{"formula": "monoclinic InCdPd₁₀", "sg": "C2/m, No. 12", "xc": "OFR2", "ΔH_f [eV/atom]": -0.26}
{"formula": "rhombohedral ZnRb₄P₂", "sg": "R-3m, No. 166", "xc": "DFT (r2SCAN)", "ΔH_f [eV/atom]": -0.50}
{"formula": "tetragonal PtMg₂BaSi", "sg": "I4mm, No. 107", "xc": "hybrid DFT (HSE06)", "ΔH_f [eV/atom]": -0.62}
{"formula": "Mn6SiGe2", "sg": "P-62m", "xc": "DFT (PBEsol)", "ΔH_f [eV/atom]": -0.13}
{"formula": "orthorhombic ZnZr₃", "sg": "Pmmm, No. 47", "xc": "PET-OMat-S (machine-learned potential)", "ΔH_f [eV/atom]": -0.11}
{"formula": "hexagonal NiPdV", "sg": "P-6m2, No. 187", "xc": "PET-OMat-S (machine-learned potential)", "ΔH_f [eV/atom]": -0.14}
{"formula": "BaCaS2", "sg": "R-3m", "xc": "vdW-DF-cx", "ΔH_f [eV/atom]": -2.38}
{"formula": "orthorhombic RhCo", "sg": "Amm2, No. 38", "xc": "hybrid DFT (HSE06)", "remark": "doubtful", "ΔH_f [eV/atom]": -0.18}
{"formula": "monoclinic AlLuLa₂O₆", "sg": "P2₁/c, No. 14", "xc": "r2SCAN+D3(BJ)-ATM", "remark": "doubtful: it includes the strain energy of another functional's geometry", "ΔH_f [eV/atom]": -3.70}
{"formula": "CsRbLi2Te2", "sg": "P4mm", "xc": "PET-OMat-S (machine-learned potential)", "ΔH_f [eV/atom]": -1.07}
{"formula": "monoclinic Al₃GaSeTe₅", "sg": "Pm, No. 6", "xc": "hybrid DFT (HSE06)", "remark": "doubtful: it includes the strain energy of another functional's geometry", "ΔH_f [eV/atom]": -0.53}
{"formula": "Ti2TaGeSi5", "sg": "C2", "xc": "DFT (LDA)", "ΔH_f [eV/atom]": -0.59}